Calculated properties

Within r²SCAN+rVV10, K5NaO2Br2 (Amm2) is found to have an electrons per atom (filled shells, K 3p) of 6.0, a band centre from the valence band top (filled shells, K 3p) of -13.81 eV, an electrons per atom (filled shells, O 2p) of 5.4, a band centre from the valence band top (filled shells, O 2p) of -0.50 eV, an electrons per atom (filled shells, Br 4p) of 5.7 and a band centre from the valence band top (filled shells, Br 4p) of -3.91 eV. orthorhombic TaVCo (No. 74) was studied in r²SCAN + SOC, where its orbital moments (spins along b, Co) equals 0.063 μB and its orbital moments (spins along c, Co) equals 0.059 μB. Mn2Ru3Al (Cmmm) was studied in DFT-r2SCAN, where its log moment slope with log volume equals 1.00 and its hydrostatic bulk modulus equals 212 GPa. Within r²SCAN+rVV10, monoclinic K4Ge(P2S6)2 (No. 15) is found to have a field gradient Vzz (Ge) of -3.66 ×10²¹ V/m², a field gradient's asymmetry (Ge) of 0.32, a quadrupole coupling size (Ge) of 17.3 MHz and a highest NQR line (Ge) of 2.87 MHz. Within DFT-r2SCAN, monoclinic AgHg(CO3)2 (No. 15) is found to have an energy above hull of 35 meV/atom, a cohesive energy of 4.50 eV/atom, a density of 5.86 g/cm³ and a formation energy with spin-orbit coupling of -0.933 eV/atom. triclinic C12H20CuN12Na2O18 (No. 2) was studied in r²SCAN+rVV10, where its Curie Weiss temperature equals -0.18 K. Within r²SCAN+rVV10, tetragonal Cs2KCa2Br7 (No. 139) is found to have an energy of formation of -2.17 eV/atom. Within r²SCAN+U shifted to the HSE06 gap, trigonal CaZnMnF6 (No. 163) is found to have a refractive index at 589 nm (across c) of 1.51 and a refractive index at 589 nm (along c) of 1.48. monoclinic MgCoMn3O8 (No. 12) was studied in r²SCAN+U, where its mean Bader charge (Mg) equals 1.77 e and its mean Bader charge (Co) equals 1.46 e. Within DFT-r2SCAN, Ca3Ga2Ge4O14 (C2) is found to have an elastic constant (C44) of 40.5 GPa, an elastic constant (C55) of 45.0 GPa, an elastic constant (C66) of 38.7 GPa, an elastic constant (C15) of -9.3 GPa, an elastic constant (C25) of 6.6 GPa and an elastic constant (C35) of 4.3 GPa. Within r²SCAN shifted to the HSE06 gap, tetragonal AgCd2AlO4 (No. 121) is found to have a calculated onset above band gap of 0.45 eV, an onset of direct absorption at 10 per μm of 3.33 eV, a direct absorption at 589 nm of 3.0 per μm and an efficiency of an ideal solar cell 0.5 μm thick by direct absorption of 18.2 %. monoclinic SbNSe (No. 14) was studied in r²SCAN+rVV10, where its hole mass (along c) equals 0.31 m_e, its hole mass (along b) equals 0.42 m_e and its hole mass (normal to the bc plane) equals 13 m_e.